Calculated properties

## the reaction SiH4* → SiH3* + H* on Si-terminated PtSi(011) (axes b < a < c) precovered with 17.7 Pt per nm², 1.58 nm² cell
harmonic transition-state theory on r2SCAN+rVV10//rev-vdW-DF2 results
remark: the same calculation in rev-vdW-DF2 missed its lab check on clean surfaces' barriers; a bond is so stretched that an adsorbate may be little more than its pieces; the saddle has no imaginary mode on a rigid slab
log10 of the backward rate constant in s⁻¹ (300 °C, per site at unit coverages): -5.0

## cleavage of Si₂H₆* into SiH₃SiH₂* + H* on a tetragonal MoSi₂(112) slab terminated by Si and pre-covered by 2.4 (CH₃)₃CN per nm², in-plane cell area 1.65 nm²
harmonic transition-state theory on RPBE//rev-vdW-DF2 results
log10 of the backward rate constant in s⁻¹ (300 °C, per site at unit coverages): 0.4
log10 of the reaction probability per collision from the gas (300 °C, if the layer doesn't block it): -17.0

## reaction RuCl* → Ru* + Cl* on Ru/Si-terminated CsCl-type RuSi(110) precovered with 14.4 Si per nm², in-plane cell area 0.97 nm²
harmonic transition-state theory on rev-vdW-DF2 results
remark: this method missed its lab check on clean surfaces' barriers; the surface itself rearranges
log10 of the backward rate constant in s⁻¹ (300 °C, per site at unit coverages): 9.5

## the reaction WH2Cp2* + O* → WH2(Cp)* + cyclo[CH(O)CHCHCHCH]* on W(110)
harmonic transition-state theory on optB88-vdW//rev-vdW-DF2 results
remark: the same calculation in rev-vdW-DF2 missed its lab check on barriers; the saddle is only one stage's, and another may be higher; a lower path, on which other bonds change too, may exist; DFT didn't follow the whole path
log10 of the backward rate constant in s⁻¹ (300 °C, per site at unit coverages): 3.6

## CH₃CH₂I* → CH₂CH₂I* + H* on Rh(111) with 1.3 hfac ligands per nm² preadsorbed, 1.57 nm² cell, hfac: hexafluoroacetylacetonate
harmonic transition-state theory on optB88-vdW//rev-vdW-DF2 results
remark: the same calculation in rev-vdW-DF2 missed its lab check on clean surfaces' barriers; an adsorbed state may be short-lived; further bonds break past the saddle
log10 of the backward rate constant in s⁻¹ (300 °C, per site at unit coverages): 8.3

## the reaction SiH2I2* → SiH2I* + I* on Si-terminated CoSi2(111) precovered with 3.4 (EtCp) per nm², 1.49 nm² cell
harmonic transition-state theory on rev-vdW-DF2 results
remark: this method missed its lab check on clean surfaces' barriers; the layer rearranges into a higher form than its reference, and a lower one may exist; the layer has a lower arrangement that the search missed; a lower path may have been missed; no saddle, and the path may rise further
log10 of the backward rate constant in s⁻¹ (300 °C, per site at unit coverages): -11.2

## reaction Ru(C2H5)Cp(CO)* → Ru(C2H5)(CO)* + (Cp)* on Ru(10-11)
harmonic transition-state theory on optB88-vdW//rev-vdW-DF2 results
remark: the same calculation in rev-vdW-DF2 missed its lab check on barriers; only an estimate, as no saddle converged
log10 of the backward rate constant in s⁻¹ (300 °C, per site at unit coverages): 9.4

## NiCl₂* → NiCl* + Cl* on Ni/Si-terminated NiSi(111) with 3.5 preadsorbed N(CH₃)₂ per nm², in-plane cell area 1.16 nm²
harmonic transition-state theory on rev-vdW-DF2 results
remark: this method missed its lab check on clean surfaces' barriers; the layer rearranges into a higher form than its reference, and a lower one may exist
log10 of the backward rate constant in s⁻¹ (300 °C, per site at unit coverages): 0.9
log10 of the reaction probability per collision from the gas (300 °C, if the layer doesn't block it): 0.0

## CH₃CHCHNCH₃(ads) → CH₃CCHNCH₃(ads) + H(ads) on Al/Cu-terminated θ-CuAl₂(101)
harmonic transition-state theory on rev-vdW-DF2 results
remark: this method missed its lab check on barriers; the surface itself rearranges
log10 of the backward rate constant in s⁻¹ (300 °C, per site at unit coverages): 6.2

## the reaction Ni(tmeda)(C2H4)Cl* → Ni(tmeda)Cl* + C2H4* on Al-terminated NiAl(100), tmeda: tetramethylethylenediamine
harmonic transition-state theory on r2SCAN+rVV10//rev-vdW-DF2 results
remark: the same calculation in rev-vdW-DF2 missed its lab check on barriers; an earlier saddle may be higher; further bonds break past the saddle
log10 of the backward rate constant in s⁻¹ (300 °C, per site at unit coverages): -3.7

## Si₃H₈* dissociating to SiH₃SiH₂SiH₂* + H* on Co/Si-terminated CoSi(100) at 2.6 acac/nm², 1.56 nm² cell, acac: acetylacetonate
harmonic transition-state theory on optB88-vdW//rev-vdW-DF2 results
remark: the same calculation in rev-vdW-DF2 missed its lab check on clean surfaces' barriers
log10 of the backward rate constant in s⁻¹ (300 °C, per site at unit coverages): 11.3
log10 of the reaction probability per collision from the gas (300 °C, if the layer doesn't block it): 0.0

## dissociation of adsorbed Si₂H₆ into 2 SiH₃* on Si-terminated NbSi₂(10-12) precovered with 3.9 N(CH₃)₂ nm⁻², in-plane cell area 1.53 nm²
harmonic transition-state theory on RPBE//rev-vdW-DF2 results
remark: the layer rearranges into a higher form than its reference, and a lower one may exist; an earlier saddle may be higher
log10 of the backward rate constant in s⁻¹ (300 °C, per site at unit coverages): 7.0
log10 of the reaction probability per collision from the gas (300 °C, if the layer doesn't block it): -18.2

## CH₂* → CH* + H* on Al/Rh-terminated RhAl(110) with 5.9 preadsorbed Al(CH₃) per nm², in-plane cell area 1.01 nm²
harmonic transition-state theory on RPBE//rev-vdW-DF2 results
remark: an adsorbed state may be short-lived; the surface itself rearranges; only an estimate, as no saddle converged
log10 of the backward rate constant in s⁻¹ (300 °C, per site at unit coverages): 5.0

## AlH(CH₃)₂(ads) → Al(CH₃)₂(ads) + H(ads) on Al-terminated Al₃Ta(110), N(CH₃)₂-precovered at 3.6 nm⁻², in-plane cell area 1.4 nm²
harmonic transition-state theory on r2SCAN+rVV10//rev-vdW-DF2 results
remark: the same calculation in rev-vdW-DF2 missed its lab check on clean surfaces' barriers; the layer rearranges into a higher form than its reference, and a lower one may exist
log10 of the backward rate constant in s⁻¹ (300 °C, per site at unit coverages): 6.7

## the reaction MoO2I2* → MoO2I* + I* on Mo(111)
harmonic transition-state theory on optB88-vdW//rev-vdW-DF2 results
remark: the same calculation in rev-vdW-DF2 missed its lab check on barriers; a pose with a barely broken bond is lower; it probably has a faster way to split
log10 of the backward rate constant in s⁻¹ (300 °C, per site at unit coverages): 6.1

## the reaction SiH2I2* → SiH2I* + I* on Si-terminated ZrSi2(021) (axes c < a < b)
harmonic transition-state theory on optB88-vdW//rev-vdW-DF2 results
remark: the same calculation in rev-vdW-DF2 missed its lab check on barriers; a pose with a barely broken bond is lower
log10 of the backward rate constant in s⁻¹ (300 °C, per site at unit coverages): -2.8

## Si₃H₈* → SiH₃SiH₂* + SiH₃* on F-precovered, Si-terminated Mo₃Si(110) (14.8 F/nm²), in-plane cell area 1.35 nm²
harmonic transition-state theory on rev-vdW-DF2 results
remark: this method missed its lab check on clean surfaces' barriers; the surface itself rearranges; the layer rearranges into a higher form than its reference, and a lower one may exist; the layer rearranges into a lower form than its reference; the layer has a lower arrangement that the search missed; counts from the reactant's rearranged layer; the top may be too high, as its layer is in a higher form than the reactant's; may include a further rebuilding of the surface; the barrier may be too low, as DFT didn't follow the whole path; an earlier saddle may be higher
log10 of the backward rate constant in s⁻¹ (300 °C, per site at unit coverages): -13.9

## reaction Co(tmeda)Cl* → CoCl* + tmeda* on Co(0001), tmeda: tetramethylethylenediamine
harmonic transition-state theory on rev-vdW-DF2 results
remark: this method missed its lab check on barriers; no saddle, and the path may rise further
log10 of the backward rate constant in s⁻¹ (300 °C, per site at unit coverages): 8.7

## the reaction AlH(CH3)2* → Al(CH3)2* + H* on Al/Sc-terminated Al3Sc(111) precovered with 8.6 Br per nm², 1.16 nm² cell
harmonic transition-state theory on RPBE//rev-vdW-DF2 results
remark: the layer rearranges into a higher form than its reference, and a lower one may exist; an adsorbed state may be short-lived; the saddle has no imaginary mode on a rigid slab
log10 of the backward rate constant in s⁻¹ (300 °C, per site at unit coverages): 3.2

## the reaction SiBrI* → SiI* + Br* on Si/Ti-terminated C54-TiSi2(131) (axes a < b < c)
harmonic transition-state theory on r2SCAN+rVV10//rev-vdW-DF2 results
remark: the same calculation in rev-vdW-DF2 missed its lab check on barriers; further bonds break past the saddle
log10 of the backward rate constant in s⁻¹ (300 °C, per site at unit coverages): 7.6

## elementary step TaF₅* → TaF₄* + F* on the Si-terminated (10-12) surface of TaSi₂ at a preadsorbed Si coverage of 15.7 nm⁻², in-plane cell area 1.53 nm²
harmonic transition-state theory on r2SCAN+rVV10//rev-vdW-DF2 results
remark: the same calculation in rev-vdW-DF2 missed its lab check on clean surfaces' barriers; the surface itself rearranges; the layer rearranges into a lower form than its reference; the layer has a lower arrangement that the search missed; the layer is metastable
log10 of the backward rate constant in s⁻¹ (300 °C, per site at unit coverages): 11.2

## reaction Ir(EtCp)(chd)* + O* → Ir(cyclo[C(CH2CH2)CHCHCHCH])(chd)* + OH* on Ir(100), chd: 1,3-cyclohexadiene
harmonic transition-state theory on r2SCAN+rVV10//rev-vdW-DF2 results
remark: the same calculation in rev-vdW-DF2 missed its lab check on barriers; an adsorbate's ring lies on the surface, and has nearly left its metal
log10 of the backward rate constant in s⁻¹ (300 °C, per site at unit coverages): -33.5

## reaction Al(CH3)(Cp)* → Al(CH3)* + (Cp)* on Al/Ru-terminated RuAl(110)
harmonic transition-state theory on RPBE//rev-vdW-DF2 results
log10 of the backward rate constant in s⁻¹ (300 °C, per site at unit coverages): 7.2

## SiH₄* ⟶ SiH₃* + H* on a 5.7 nm⁻² F-precovered, Si-terminated IrSi(011) surface (b < a < c), in-plane cell area 1.57 nm²
harmonic transition-state theory on RPBE//rev-vdW-DF2 results
remark: the surface itself rearranges; an adsorbed state may be short-lived; the layer rearranges into a lower form than its reference; the layer has a lower arrangement that the search missed; the saddle has no imaginary mode on a rigid slab; may be too fast, as any rise to the separated fragments isn't counted
log10 of the backward rate constant in s⁻¹ (300 °C, per site at unit coverages): 4.9